Computed values

At the HSE06-D3(BJ)//r²SCAN+rVV10 level, the etch step (*N)2(*NH)Si(OH) + HF(g) + H2O(g) → (*N)(*NH)SiF(OH) + *NH + H2O(g) (HF breaking the Si-N back bond (to *N), with H2O as the proton's relay) on β-Si3N4(0001) with 6.0 × 10¹⁴ OH/cm² and 6.0 × 10¹⁴ NH/cm² (1.50 nm² cell) (remark: not checked against measurements; the surface is metastable, as it has a lower form) shows a pre-reaction coadsorption energy of the two molecules (negative values indicate binding) of -1.17 eV, an energy of reaction for infinitely separated reactants and products of 0.06 eV, a rxn energy (sep. reactants → sep. products, best site found) of -0.16 eV and a reaction energy from separated reactants to adsorbed products of -0.44 eV. At the ωB97M-V//r²SCAN+rVV10 level, the etch step (*O)2Si(OH)2 + HF(g) + NH3(g) → (*O)2SiF(OH) + H2O(g) + NH3(g) (HF replacing OH, with NH3 as the proton's relay) on a-SiO2 surface, OH coverage 4.1 nm⁻² (at a site where one Si atom starts bonded to O at 1.60, O at 1.63, O at 1.64, O at 1.64 Å, 1.45 nm² cell) (remark: not checked against measurements; a proton is already shared or passed in the adsorbed state; one patch of a glass that a learned potential made; one site of one small amorphous model; the surface is metastable, as it has a lower form) shows a ΔE_co-ads of the two molecules prior to reaction (negative means binding) of -1.62 eV.